Computed values

HSE06+D3 predicts that B substituting for Sb in rhombohedral Sb2Te3 (R-3m) (1 in 14) has an a of 4.234 angstrom, a lattice constant c of 31.20 angstrom, an avg. dopant–NN distance (6 neighbors) of 3.138 angstrom and a change in cell volume per atom of -0.107 %.
MACE-MPA-0 (machine-learned potential) predicts that MgTaN2 (I41/amd) has a mean atomic volume of 10.3 A^3/atom.
mBEEF gives NiAl3 (Pnma) a density of states N(E) averaged over approximately E$_F$ ± 0.4 eV of 0.277 states/eV per atom.
DFT-PBEsol gives the tantalum niobium chromium boride TaNb$_3$Cr$_4$B$_8$ (#8) a density of states N(E) averaged over approximately E$_F$ ± 0.4 eV of 0.536 states/eV per atom and a mixing energy relative to NbCrB$_2$ and TaCrB$_2$ in the Amm2 structure of -0.419 meV/atom.
DFT-PBEsol predicts that Sb incorporated on the Se sublattice (Sb$_\text{Se}$) in a sheet of CrSeBr (site fraction 1/12) has a substitution energy E$_{sub}$ of 2.11 eV.
DFT-PBEsol gives B2 PdIn a density of states N(E) averaged over approximately E$_F$ ± 0.4 eV of 0.343 states/eV per atom.
hybrid DFT (HSE06) predicts that Na substituting for Ca in CaYCuSTe2 (Cmcm) (1 in 6) has a calculated widest band gap in the vicinity of the Fermi level of 1.121 eV and a calculated energy gap between occupied and unoccupied states of 0.000 eV.
hybrid DFT (HSE06) predicts that Nb2Fe (I4/mcm) has a density of states N(E) averaged over approximately E$_F$ ± 0.4 eV of 0.712 states/eV per atom.